freestanding monolayer h-BN with Be substituted at the B site by r2SCAN+rVV10 (remark: such values missed their lab check) => (0/-1) defect level above the top of the valence band 1.07 eV, Fermi-level position of the 0/-1 charge-state transition, with the vacuum level as zero -4.97 eV
zinc blende SiC, complex formed by a boron-on-carbon substitution and a boron-on-silicon substitution, lowest formation energy configuration for each q by HSE06 hybrid DFT (remark: not checked against measurements) => (+1/0) defect level above the top of the valence band 0.04 eV, ∂(ε(+1/0) − E_VBM)/∂P 4 meV/GPa, d[E_C − ε(+1/0)]/dP -6 meV/GPa
zinc-blende GaAs [F-43m], interstitial Ni by HSE06 hybrid DFT (remark: a lower state may be missing; spin-orbit coupling matters here, and is left out; less sure for a partly filled d or f shell; this method missed its lab check) => (+1/0) defect level above the top of the valence band 0.62 eV, (+1/0) defect level below the bottom of the conduction band 0.74 eV
β-Si3N4, interstitial manganese atom by r2SCAN with HSE06 band edges (remark: a lower state may be missing; less sure for a partly filled d or f shell; a charge may not be stable; an unsure finite-size correction; the carriers may be the host's own; the host's gap may be too narrow) => (-3/-4) defect level above the top of the valence band 5.57 eV, (-3/-4) defect level below the bottom of the conduction band 0.20 eV
sapphire (Al2O3), phosphorus-on-aluminum substitution, net spin moment: 0 μB for charge 0, 1 μB for charge -1 by HSE06 hybrid DFT => (0/-1) defect level above the top of the valence band 6.11 eV, (0/-1) defect level below the bottom of the conduction band 2.00 eV
monoclinic HfO2, arsenic-on-oxygen substitution, 4-fold Hf-coordinated O site, mean distance 2.20 Å, total magnetic moment 0 μB for q = +3 and 1 μB for q = +2, metastable configuration for q = +2 by HSE06 hybrid DFT (remark: it has rearranged away from the named sites; one charge is never the lowest (negative U)) => (+3/+2) defect level above the top of the valence band 3.81 eV, (+3/+2) defect level below the bottom of the conduction band 1.91 eV
tellurantimony (Sb2Te3), zirconium-on-antimony substitution by DD-RSH-CAM + a hydrogenic model with r2SCAN's band mass (remark: an unsure finite-size correction; spin-orbit coupling matters here, and is left out; less sure for a partly filled d or f shell; this method missed its lab check) => (+1/0) defect level above the top of the valence band 0.28 eV, (+1/0) defect level below the bottom of the conduction band 0.00 eV
single As atom adsorbed on a free-standing β-arsenene monolayer by dielectric-dependent range-separated hybrid r2SCAN (remark: depends on the cell's size; such values missed their lab check) => (+1/0) defect level above the top of the valence band 0.37 eV, (+1/0) defect level below the bottom of the conduction band 2.71 eV, Fermi-level position of the +1/0 charge-state transition, with the vacuum level as zero -5.92 eV, (0/-1) defect level above the top of the valence band 2.08 eV, (0/-1) defect level below the bottom of the conduction band 1.00 eV, Fermi-level position of the 0/-1 charge-state transition, with the vacuum level as zero -4.21 eV
tetragonal rutile SnO2, interstitial platinum atom by HSE06 hybrid DFT (remark: a lower state may be missing; spin-orbit coupling matters here, and is left out; less sure for a partly filled d or f shell; a charge may not be stable; the host's gap may be too narrow; this method missed its lab check) => (+4/+3) defect level above the top of the valence band 1.56 eV, (+4/+3) defect level below the bottom of the conduction band 1.30 eV, (+3/+2) defect level above the top of the valence band 1.57 eV, (+3/+2) defect level below the bottom of the conduction band 1.29 eV
Ga1 N1, platinum-on-gallium substitution, net spin moment: 1 μB for charge +2, 2 μB for charge +1 by HSE06 hybrid DFT => (+2/+1) defect level above the top of the valence band 0.42 eV, (+2/+1) defect level below the bottom of the conduction band 2.80 eV
Si, complex formed by an interstitial nitrogen atom and an interstitial oxygen atom, lowest formation energy configuration for each q by r2SCAN meta-GGA => (+1/-1) defect level above the top of the valence band 0.75 eV, ∂(ε(+1/-1) − E_VBM)/∂P -5 meV/GPa, d[E_C − ε(+1/-1)]/dP -13 meV/GPa
antimony interstitial in amorphous SiO2, averaged over the lowest-energy site in each cell by HSE06 on r2SCAN geometries (remark: not checked against measurements; a learned potential made the glass) => (+3/+2) defect level above the top of the valence band 1.39 eV, (+2/+1) defect level above the top of the valence band 2.21 eV, (+1/0) defect level above the top of the valence band 3.56 eV, (0/-1) defect level above the top of the valence band 5.98 eV
substitutional N on the O site in amorphous In-Zn-O (In:Zn = 1:5), O site originally coordinated by three Zn at 1.90, 1.91 and 1.92 Å and one In at 2.30 Å by r2SCAN meta-GGA (remark: a learned potential made the glass; not checked against measurements, and a related check on crystals missed; one site in one model; may include the glass's own relaxation) => (+1/-1) defect level above the top of the valence band 0.23 eV
zinc-blende GaSb [F-43m], Cr on Ga's site by DD-RSH-CAM (remark: an unsure finite-size correction; spin-orbit coupling matters here, and is left out; may be too deep; less sure for a partly filled d or f shell; this method missed its lab check) => (0/-1) defect level above the top of the valence band 0.22 eV, (0/-1) defect level below the bottom of the conduction band 0.79 eV
cristobalite-like GeSe2 [I-42d], aluminum-on-germanium substitution by DD-RSH-CAM (remark: a lower state may be missing; this method missed its lab check) => (+1/-1) defect level above the top of the valence band 0.48 eV, (+1/-1) defect level below the bottom of the conduction band 2.39 eV
monoclinic Hf1 O4 Zr1 [Pc], carbon-on-oxygen substitution, ordered alloy, lowest-energy configuration for each charge state by HSE06 hybrid DFT (remark: not checked against measurements) => (+3/+2) defect level above the top of the valence band 2.94 eV, ∂(ε(+3/+2) − E_VBM)/∂P -15 meV/GPa, d[E_C − ε(+3/+2)]/dP 26 meV/GPa
InGaZnO4 [P2/m], vacancy of Zn next to interstitial H, with its cations ordered, net spin 1 μB at charge +2 and 0 μB at charge +1 by HSE06 hybrid DFT => (+2/+1) defect level above the top of the valence band 0.30 eV, (+2/+1) defect level below the bottom of the conduction band 2.72 eV
tetragonal Ge1 Si3 [P-4m2], selenium-on-germanium substitution, alloy with an ordered atomic arrangement by HSE06 hybrid DFT (remark: a less sure level; a charge may not be stable; this method missed its lab check) => (+2/+1) defect level above the top of the valence band 0.41 eV, (+2/+1) defect level below the bottom of the conduction band 0.51 eV
B-Ta2O5, selenium-on-oxygen substitution, 8f site, 2-fold Ta coordination, ⟨d⟩ = 1.92 Å by DD-RSH-CAM (remark: an unsure finite-size correction) => (+6/+4) defect level above the top of the valence band 2.64 eV, (+6/+4) defect level below the bottom of the conduction band 3.01 eV
monolayer phosphorene (free-standing) containing Cl_P by dielectric-dependent range-separated hybrid r2SCAN (remark: such values missed their lab check) => (0/-1) defect level above the top of the valence band 1.93 eV, (0/-1) defect level below the bottom of the conduction band 0.22 eV, Fermi-level position of the 0/-1 charge-state transition, with the vacuum level as zero -3.83 eV
2H-WSe2, cerium-on-tungsten substitution by r2SCAN+rVV10 with HSE06 band edges (remark: less sure for a partly filled d or f shell; not checked against measurements) => (0/-1) defect level above the top of the valence band 0.28 eV, (0/-1) defect level below the bottom of the conduction band 1.22 eV, (-1/-2) defect level above the top of the valence band 0.77 eV, (-1/-2) defect level below the bottom of the conduction band 0.73 eV
1T-HfS2 [P-3m1], interstitial tungsten atom by HSE06 hybrid DFT (remark: a lower state may be missing; spin-orbit coupling matters here, and is left out; a less sure level; may be too deep; less sure for a partly filled d or f shell; this method missed its lab check) => (+2/+1) defect level above the top of the valence band 1.68 eV, (+2/+1) defect level below the bottom of the conduction band 0.15 eV
oxygen interstitial (O_i) in a-In-Ga-Zn-O with In:Ga:Zn = 10:1:1, site geometry at q = 0: peroxide, O(1)–In 2.13, 2.20 Å, O(2)–In 2.14, 2.29, 2.47 Å by HSE06 hybrid DFT (remark: a learned potential made the glass; not checked against measurements, and a related check on crystals missed; one site in one model) => (0/-2) defect level above the top of the valence band 1.35 eV
O on Se's site in free-standing monolayer GaSe by dielectric-dependent range-separated hybrid r2SCAN (remark: depends on the cell's size; such values missed their lab check) => (0/-1) defect level above the top of the valence band 3.42 eV, (0/-1) defect level below the bottom of the conduction band 0.32 eV, Fermi-level position of the 0/-1 charge-state transition, with the vacuum level as zero -3.37 eV
wurtzite AlN [P63mc], Cd on Al's site, net spin 2 μB at charge +1 and 1 μB at charge 0 by HISS (remark: this method missed its lab check) => (+1/0) defect level above the top of the valence band 0.68 eV, (+1/0) defect level below the bottom of the conduction band 5.94 eV
N on Se's site in free-standing monolayer SnSe (puckered) by HSE06 hybrid DFT (remark: such values missed their lab check) => (+1/-1) defect level above the top of the valence band 0.37 eV, (+1/-1) defect level below the bottom of the conduction band 1.23 eV, Fermi-level position of the +1/-1 charge-state transition, with the vacuum level as zero -4.40 eV
Zr on N's site in free-standing monolayer ZrNCl (β) by HSE06 hybrid DFT (remark: the same atoms are lower as another defect; such values missed their lab check) => (+2/+1) defect level above the top of the valence band 1.52 eV, (+2/+1) defect level below the bottom of the conduction band 1.37 eV, Fermi-level position of the +2/+1 charge-state transition, with the vacuum level as zero -5.91 eV
orthorhombic C1 N4 Si2 [Aea2], sulfur-on-nitrogen substitution, lattice site of multiplicity 8 and Wyckoff letter b, bonded to 1 C, bond lengths averaging 1.21 Å by G0W0@r2SCAN + r2SCAN relaxation energies (remark: the host's gap may be too narrow; not converged with the cell's size; not checked against measurements) => (+1/0) defect level above the top of the valence band 3.27 eV, (0/-1) defect level above the top of the valence band 4.34 eV
α-As2Te3, interstitial carbon atom by r2SCAN+rVV10 with HSE06 band edges (remark: a lower state may be missing; spin-orbit coupling matters here, and is left out; this method missed its lab check) => (+1/0) defect level above the top of the valence band 0.60 eV, (+1/0) defect level below the bottom of the conduction band 0.16 eV
rutile (TiO2), erbium-on-titanium substitution by HSE06 hybrid DFT (remark: the host's gap is unsure; not checked against measurements; 4f levels left out) => (+1/-1) defect level above the top of the valence band 0.64 eV, (+1/-1) defect level below the bottom of the conduction band 2.77 eV
2H-WS2 [P63/mmc], hafnium-on-tungsten substitution by G0W0@r2SCAN + r2SCAN+rVV10 relaxation energies (remark: spin-orbit coupling matters here, and is left out; less sure for a partly filled d or f shell; not converged with the cell's size; not checked against measurements) => (0/-1) defect level above the top of the valence band 0.32 eV, (-1/-2) defect level above the top of the valence band 0.82 eV
Co adatom defect in free-standing monolayer MoSe2 (2H phase) by HSE06 hybrid DFT (remark: such values missed their lab check) => (+1/0) defect level above the top of the valence band 1.23 eV, (+1/0) defect level below the bottom of the conduction band 0.75 eV, Fermi-level position of the +1/0 charge-state transition, with the vacuum level as zero -4.49 eV